{"formula": "Ba4SbS2", "sg": "Cmcm", "xc": "r²SCAN+rVV10", "formation energy from the elements [eV atom⁻¹]": -1.83}
{"formula": "Ba2C", "sg": "No. 123", "xc": "DFT (r2SCAN)", "C–C nearest-neighbor distance [angstrom]": 1.27, "Ba–C nearest-neighbor distance [angstrom]": 2.82, "Ba–Ba nearest-neighbor distance [angstrom]": 4.31}
{"formula": "RuPdO4", "sg": "No. 14", "xc": "hybrid DFT (HSE06)", "calculated band gap [eV]": 0.73}
{"formula": "ZrNi2Sb", "sg": "No. 194", "xc": "DFT (r2SCAN)", "C_abs/V of a small sphere in water (400–700 nm) [μm²/μm³]": 11, "C_abs/V of a small sphere in water (700–1350 nm) [μm²/μm³]": 4.6}